We ran GGA-PBEsol on a neutral Si vacancy in hexagonal TiPtSi in P6₃mc, No. 186 (36-atom cell, from the pure elements) and found that its formation energy is 3.28 eV.
We ran SevenNet-l3i5 (machine-learned potential) on a neutral Ir vacancy in tetragonal Ta₂NbIr in P4₂/mmc, No. 131 (32-atom cell, from the pure elements) and found that its formation energy is 4.00 eV.
We ran r²SCAN+rVV10 on a neutral Al-on-Co antisite in cubic RuCoAl in F-43m, No. 216 (24-atom cell, from the pure elements) (remark: doubtful: it includes the strain energy of another functional's geometry) and found that its formation energy is -1.47 eV.
We ran optPBE-vdW on a neutral Se vacancy (5-fold site) in tetragonal Sc₆ZrSe₈ in I4/mmm, No. 139 (30-atom cell, from the pure elements) (remark: doubtful) and found that its formation energy is 3.70 eV.
We ran HSE on a neutral Ga vacancy (site 1 of 2) in Ga4Al3Sb7 in R3 (28-atom cell, from the pure elements) (remark: doubtful: it includes the strain energy of another functional's geometry) and found that its formation energy is 3.22 eV.
We ran r²SCAN on a neutral La vacancy (site 2 of 2) in triclinic SrLaO in P-1, No. 2 (36-atom cell, from the pure elements) and found that its formation energy is 2.60 eV.
We ran HSE on a neutral W vacancy (site 1 of 2) in monoclinic Zr₃W₃N₄ in C2, No. 5 (30-atom cell, from the pure elements) (remark: doubtful: it includes the strain energy of another functional's geometry) and found that its formation energy is 0.72 eV.
We ran GGA-PBEsol on a neutral Al vacancy (4-fold site) in tetragonal Sr₂Au₄Al₃Ge in P-4m2, No. 115 (40-atom cell, from the pure elements) and found that its formation energy is 0.77 eV.
We ran MACE-MPA-0 (machine-learned potential) on a neutral Ga vacancy (site 1 of 4) in Ga4Al2N5P in Cm (36-atom cell, from the pure elements) and found that its formation energy is 3.90 eV.
When the neutral Ga self-interstitial in tetragonal La₂Pd₃Ga₄Sn in P-4m2, No. 115 (30-atom cell, from the pure elements) is calculated with HSE (remark: doubtful: it includes the strain energy of another functional's geometry), the formation energy is 0.89 eV.
We ran r²SCAN on a neutral Zn vacancy (site 3 of 4) in rhombohedral Mg₃Zn₄S₂Se₅ in R3m, No. 160 (42-atom cell, from the pure elements) and found that its formation energy is 4.06 eV.
When a neutral Bi-on-Cu antisite in hexagonal BaCuBi in P-6m2, No. 187 (24-atom cell, from the pure elements) is calculated with r²SCAN, the formation energy is 0.15 eV.